Computed values

With r2SCAN+rVV10, we obtain for the reaction N-H* + MgCp2 → N-Mg(C5H5)* + CpH (first ligand exchange) on α-cristobalite SiO₂(101) with a surface NH₂ density of 4.9 nm⁻² (1.63 nm² supercell) (remark: this method missed its lab check on barriers; the surface is metastable, as it has a lower form) an activation barrier (from the adsorbed state) of 0.86 eV, a transition-state energy (relative to the separated reactants) of -0.12 eV, a reverse barrier (from the adsorbed state) of 0.39 eV and an overall barrier (largest rise from any state to a later one, desorption included) of 0.86 eV.